First-principles data

Task: estimate the DFT-PBEsol result for O5 Sn1 Te1 [C2/c].
Answer: E_form -1.08 eV/atom

Task: estimate the DFT-HSE06 result for a neutral H interstitial in Bi1 Mn2 Te1 [P-6m2] (calculated in a cell of 32 atoms).
Answer: cell spin magnetic moment 64.18 μB and maximum local spin moment 4.233 μB